First-principles data

- bare (0001)-oriented α-Al2O3 substrate, ordered monolayer of the phosphonic acid C4H11O3P (R-PO(OH)2 → RPO3H* + H*, R = butyl, H* on a surface anion), 2.56 molecules per square nanometre, with 1 in the computational cell: BEEF-vdW on rev-vdW-DF2 geometries (remark: not checked against measurements; protons moved, so the layer isn't quite the equation's product; includes a rearrangement of the surface) reaction energy per molecule (from the uncoated surface and the gas, negative if favourable) -4.25 eV
- clean Cu(111) single-crystal surface, ordered monolayer of the thiol C2H6S (R-SH → RS* + ½ H2, R = ethyl), 5.21 molecules per square nanometre, with 2 in the computational cell: r²SCAN+rVV10 on rev-vdW-DF2 geometries (remark: not checked against measurements; without the metal adatoms that real thiolates bind) reaction energy per molecule (from the uncoated surface and the gas, negative if favourable) -1.40 eV